First-principles data

crystal, system, theory, remark, "E_bind (EF at Si VBM, relative to interstitial H at 7.1 Å depth in Si, positive = bound) [eV]", "E_bind w.r.t. interstitial H lying 7.1 Å into the Si (mid-gap Fermi energy in Si, positive for exothermic binding) [eV]", "binding energy Eb vs. H_i located 7.1 Å into the Si (EF at the Si CBM, positive = bound) [eV]"
Se on Si's site with added H near the interface of SiO2 on Si(001), 3.7 Å into the Si from interface 1, r2SCAN, one site in one model; not checked against measurements, 1.35, 1.76, 1.67